DFT results

a-SiO₂ (4.1 OH/nm²), reaction O-H* + HfCp(NMe2)3 → O-Hf(C5H5)(NMe2)2* + HNMe2 (HfCp(NMe2)3 = (cyclopentadienyl)tris(dimethylamido)hafnium) at a full inhibitor layer of bis(dimethylamino)dimethylsilane (bound by SiMe2(NMe2)2 + H* → SiC4H12N* + C2H7N; 2.1 per nm²), surface cell area 1.45 nm²
functional: r2SCAN+rVV10
remark: an unconfirmed saddle; one patch of a glass that a learned potential made; the slab has a lower form
partial charge of the reacting O atom at the transition state from Bader analysis: -1.58 e
partial charge of the reacting H atom at the transition state from Bader analysis: 0.46 e
partial charge of the reacting Hf atom at the transition state from Bader analysis: 2.37 e
partial charge of the reacting N atom at the transition state from Bader analysis: -1.19 e